Relaxed structures from a DFT study of Ru substituting for Si at the Σ5 (310)[001] symmetric tilt grain boundary in fluorite CoSi2

They can include metastable forms and reference structures, such as a clean host or a free molecule. Learned potentials proposed many of the starting structures, and made any amorphous part.

A slab (Co58RuSi115, net moment 1.6 μB), relaxed in r2SCAN with the first 30 atoms held:
174
Lattice="10.6311 0 0 0 8.4046 0 0 0 37.41" pbc="T T F"
Co 8.067 4.074 16.045
Si 1.344 8.139 16.164
Si 9.346 8.125 16.172
Si 1.404 2.187 16.713
Si 9.239 2.201 16.705
Co 5.44 6.574 16.734
Si 6.723 2.365 16.77
Si 3.931 2.54 16.78
Co 0.066 6.302 16.896
Co 10.599 3.744 17.556
Si 6.369 4.648 17.812
Co 4.032 4.795 17.834
Si 8.862 5.316 17.937
Co 2.718 0.79 18.036
Si 1.79 5.16 17.973
Si 3.649 7.077 18.015
Si 7.239 7.159 17.986
Co 8.003 0.861 18.071
Si 0.05 6.97 18.975
Si 9.291 2.719 19.149
Si 6.713 2.516 19.182
Si 1.285 2.681 19.154
Si 3.923 2.696 19.159
Co 5.461 6.512 19.225
Co 7.825 4.416 19.842
Si 6.624 0.042 19.986
Si 4.031 0.055 19.976
Si 9.226 0.244 19.969
Si 1.411 0.268 19.961
Co 2.617 4.339 19.97
Si 10.462 1.532 6.422
Co 5.371 1.577 6.809
Si 1.063 5.426 6.773
Si 9.282 5.74 6.822
Co 2.575 4.009 7.619
Co 7.954 4.063 7.58
Si 9.19 8.166 7.567
Si 4.11 8.366 7.553
Si 6.621 8.317 7.687
Si 1.139 8.402 7.653
Ru 2.627 6.65 8.186
Si 1.284 2.382 8.411
Si 3.973 2.375 8.405
Si 6.66 2.396 8.443
Si 9.264 2.406 8.42
Co 5.313 6.61 8.42
Co 10.62 6.601 8.503
Si 4.051 4.819 9.14
Si 6.658 4.917 9.241
Co 2.636 0.682 9.267
Co 7.985 0.692 9.298
Si 1.256 4.812 9.284
Si 9.254 4.899 9.256
Co 5.32 3.211 10.136
Co 10.59 3.196 10.099
Si 6.641 7.4 10.093
Si 4.065 7.482 10.139
Si 9.292 7.434 10.155
Si 1.266 7.473 10.165
Co 2.678 5.785 10.818
Si 3.976 1.547 10.924
Si 1.319 1.55 10.946
Si 6.655 1.548 10.952
Si 9.294 1.531 10.972
Co 7.954 5.748 10.96
Si 1.342 4.073 11.745
Si 3.974 4.098 11.76
Si 6.63 4.084 11.787
Si 9.279 4.051 11.768
Co 0.001 8.279 11.844
Co 5.335 8.279 11.797
Co 2.665 2.398 12.598
Co 7.954 2.399 12.639
Si 1.364 6.578 12.613
Si 3.977 6.591 12.629
Si 9.294 6.589 12.634
Si 6.655 6.598 12.666
Co 0.003 4.894 13.411
Si 1.374 0.695 13.46
Si 4.008 0.735 13.48
Si 6.63 0.727 13.491
Si 9.275 0.719 13.457
Co 5.288 4.909 13.492
Si 1.28 3.169 14.252
Si 9.327 3.199 14.284
Si 3.925 3.256 14.292
Si 6.669 3.265 14.31
Co 2.681 7.446 14.35
Co 8.01 7.473 14.358
Si 6.707 5.715 15.083
Si 9.326 5.739 15.107
Si 1.325 5.766 15.058
Co 10.628 1.395 15.158
Co 5.306 1.634 15.23
Si 3.96 5.667 15.245
Co 2.458 4.046 15.96
Si 4.02 8.324 15.975
Si 6.646 8.331 15.953
Co 5.304 1.787 20.725
Co 10.595 1.866 20.807
Si 1.343 6.004 20.832
Si 9.252 6.011 20.798
Si 3.96 5.982 20.881
Si 6.672 6.018 21.014
Si 9.229 3.546 21.624
Co 2.646 7.728 21.644
Si 1.321 3.53 21.664
Si 3.978 3.489 21.665
Si 6.601 3.497 21.659
Co 7.989 7.737 21.681
Si 1.309 1.005 22.491
Si 3.985 0.998 22.504
Si 6.614 0.993 22.511
Si 9.291 1.024 22.507
Co 10.588 5.203 22.469
Co 5.29 5.163 22.566
Co 2.651 2.677 23.328
Co 7.937 2.69 23.322
Si 1.319 6.87 23.339
Si 3.961 6.874 23.354
Si 6.623 6.886 23.379
Si 9.28 6.878 23.367
Co 5.294 0.155 24.202
Co 10.616 0.159 24.159
Si 3.959 4.335 24.221
Si 6.621 4.341 24.232
Si 1.303 4.363 24.171
Si 9.281 4.356 24.18
Si 1.31 1.843 24.989
Si 9.273 1.843 25.01
Si 3.982 1.857 25.027
Si 6.615 1.854 25.036
Co 7.934 6.031 25.048
Co 2.648 6.025 25.055
Si 1.357 7.763 25.808
Si 9.239 7.757 25.817
Co 5.295 3.548 25.937
Co 10.622 3.508 25.879
Si 3.974 7.72 25.892
Si 6.587 7.698 25.916
Co 2.644 1.032 26.689
Co 7.926 0.999 26.708
Si 1.308 5.205 26.722
Si 9.295 5.204 26.677
Si 3.903 5.183 26.777
Si 6.67 5.194 26.771
Co 10.626 6.972 27.404
Si 9.303 2.638 27.535
Si 1.286 2.66 27.563
Si 3.955 2.695 27.564
Si 6.65 2.716 27.612
Co 5.243 6.834 27.667
Si 1.266 0.211 28.345
Si 6.637 0.119 28.397
Si 3.932 0.202 28.386
Si 9.239 0.172 28.42
Co 8.121 4.363 28.448
Co 2.524 4.35 28.565
Si 9.394 6.152 29.03
Si 1.229 6.142 29.167
Co 5.305 1.801 29.27
Co 10.579 1.846 29.3
Si 6.543 5.894 29.252
Si 3.79 6.162 29.255
Si 4.199 3.628 29.944
Co 10.581 4.327 30.049
Co 2.516 7.827 30.05
Si 8.759 2.902 30.141
Co 7.923 7.539 30.076
Si 1.772 2.872 30.152
Co 6.561 3.64 30.224
Si 6.991 1.158 30.644
Si 3.636 1.241 30.692
Si 8.255 5.232 30.915

A slab (Co58RuSi115, net moment 1.2 μB), relaxed in r2SCAN with the first 30 atoms held:
174
Lattice="10.6311 0 0 0 8.4046 0 0 0 37.41" pbc="T T F"
Co 8.067 4.074 16.045
Si 1.344 8.139 16.164
Si 9.346 8.125 16.172
Si 1.404 2.187 16.713
Si 9.239 2.201 16.705
Co 5.44 6.574 16.734
Si 6.723 2.365 16.77
Si 3.931 2.54 16.78
Co 0.066 6.302 16.896
Co 10.599 3.744 17.556
Si 6.369 4.648 17.812
Co 4.032 4.795 17.834
Si 8.862 5.316 17.937
Co 2.718 0.79 18.036
Si 1.79 5.16 17.973
Si 3.649 7.077 18.015
Si 7.239 7.159 17.986
Co 8.003 0.861 18.071
Si 0.05 6.97 18.975
Si 9.291 2.719 19.149
Si 6.713 2.516 19.182
Si 1.285 2.681 19.154
Si 3.923 2.696 19.159
Co 5.461 6.512 19.225
Co 7.825 4.416 19.842
Si 6.624 0.042 19.986
Si 4.031 0.055 19.976
Si 9.226 0.244 19.969
Si 1.411 0.268 19.961
Co 2.617 4.339 19.97
Si 10.604 1.531 6.486
Ru 2.379 1.526 6.761
Co 5.265 1.589 6.799
Si 9.37 5.764 6.811
Si 1.224 5.665 6.851
Si 3.89 5.71 6.887
Co 2.631 4.074 7.55
Si 9.274 8.182 7.532
Si 4.022 8.309 7.542
Co 7.972 4.132 7.555
Si 1.405 8.03 7.588
Si 6.625 8.389 7.614
Co 5.325 6.622 8.275
Si 6.653 2.441 8.374
Si 4.033 2.451 8.438
Si 9.28 2.469 8.378
Si 1.289 2.48 8.541
Co 0.002 6.624 8.557
Co 2.677 0.722 9.225
Co 8.01 0.74 9.222
Si 9.255 4.932 9.246
Si 6.65 4.957 9.195
Si 1.355 4.934 9.296
Si 3.995 4.928 9.256
Si 6.643 7.449 10.039
Co 5.325 3.268 10.106
Co 10.606 3.267 10.098
Si 4.021 7.441 10.053
Si 9.279 7.47 10.145
Si 1.38 7.471 10.154
Si 1.332 1.555 10.942
Si 3.995 1.559 10.921
Si 6.66 1.573 10.908
Si 9.305 1.569 10.938
Co 2.708 5.776 10.948
Co 7.934 5.779 10.936
Co 5.329 8.278 11.75
Si 1.355 4.079 11.774
Si 4.001 4.078 11.804
Si 6.63 4.097 11.785
Si 9.263 4.084 11.764
Co 0.017 8.287 11.803
Co 2.67 2.377 12.605
Co 7.958 2.404 12.616
Si 1.354 6.596 12.636
Si 9.292 6.608 12.619
Si 4.001 6.612 12.67
Si 6.654 6.613 12.658
Si 9.287 0.725 13.426
Co 10.614 4.898 13.413
Si 1.368 0.695 13.458
Si 4.02 0.725 13.471
Si 6.628 0.732 13.46
Co 5.313 4.915 13.514
Si 1.279 3.175 14.248
Si 9.32 3.198 14.278
Si 3.932 3.258 14.292
Si 6.681 3.259 14.306
Co 8.015 7.489 14.349
Co 2.677 7.462 14.368
Si 6.729 5.727 15.086
Si 9.32 5.746 15.105
Si 1.323 5.764 15.054
Co 10.622 1.396 15.153
Co 5.311 1.634 15.222
Si 3.954 5.673 15.244
Si 6.649 8.331 15.947
Co 2.458 4.047 15.961
Si 4.025 8.332 15.98
Co 5.304 1.788 20.725
Co 10.595 1.865 20.806
Si 1.345 6.005 20.829
Si 9.25 6.01 20.795
Si 3.964 5.98 20.884
Si 6.669 6.015 21.015
Si 9.227 3.544 21.624
Co 2.646 7.728 21.642
Si 1.322 3.528 21.663
Si 3.978 3.488 21.667
Si 6.601 3.497 21.661
Co 7.99 7.736 21.68
Si 1.308 1.007 22.491
Si 3.986 0.997 22.504
Si 6.615 0.992 22.507
Si 9.29 1.024 22.506
Co 10.588 5.201 22.464
Co 5.291 5.16 22.573
Co 2.651 2.678 23.333
Co 7.936 2.686 23.325
Si 1.315 6.871 23.334
Si 3.964 6.876 23.353
Si 6.627 6.883 23.381
Si 9.283 6.876 23.364
Co 5.3 0.159 24.2
Co 10.612 0.16 24.155
Si 3.963 4.332 24.232
Si 6.619 4.334 24.242
Si 1.298 4.362 24.17
Si 9.282 4.355 24.175
Si 1.296 1.848 24.987
Si 6.623 1.846 25.046
Si 9.27 1.841 25.015
Si 3.982 1.85 25.026
Co 2.642 6.026 25.045
Co 7.947 6.026 25.043
Si 1.345 7.753 25.802
Si 9.246 7.754 25.819
Co 10.609 3.514 25.876
Si 3.974 7.717 25.882
Si 6.612 7.705 25.901
Co 5.294 3.525 25.956
Co 2.625 1.021 26.669
Co 7.944 1.003 26.731
Si 1.29 5.224 26.706
Si 9.298 5.215 26.696
Si 3.895 5.171 26.764
Si 6.69 5.171 26.758
Co 10.629 6.997 27.43
Si 1.284 2.665 27.553
Si 3.919 2.685 27.583
Si 6.644 2.698 27.631
Si 9.313 2.653 27.558
Co 5.278 6.808 27.592
Si 3.974 0.189 28.335
Si 6.641 0.093 28.388
Si 1.287 0.226 28.386
Si 9.262 0.199 28.463
Co 2.492 4.374 28.505
Co 8.1 4.371 28.468
Si 9.404 6.171 29.052
Co 5.296 1.781 29.23
Si 6.533 5.908 29.234
Si 3.884 6.059 29.249
Si 1.276 6.184 29.179
Co 0.004 1.871 29.332
Si 4.119 3.559 29.971
Co 10.581 4.379 30.04
Co 2.65 7.817 29.985
Si 8.786 2.911 30.136
Co 7.911 7.55 30.085
Si 1.79 2.938 30.163
Co 6.544 3.582 30.238
Si 6.984 1.187 30.613
Si 8.227 5.233 30.911
